Calculated properties

Task: estimate the DFT-r2SCAN result for Ba2HoO3Cl in P4/nmm.
Answer: volume 20 Å³ per atom

Q: What does r²SCAN+rVV10 give for C16H10Br2O3 in P-1?
A: The hole mass (at 16° from the normal to the ac plane) is 7.0 m_e and the hole mass (at 14° from a) is 33 m_e.

Q: What does DFT-r2SCAN give for LaPtGa2Si in I4mm?
A: The colour CIELAB (L*) is 79, the colour CIELAB (a*) is 0.00, the colour CIELAB (b*) is 4 and the colour CIELAB (C*) is 4.

Q: What does DFT-r2SCAN give for Mo3Cr5 in Cmmm?
A: The mean interband ε2 from 800 to 2500 nm is 25.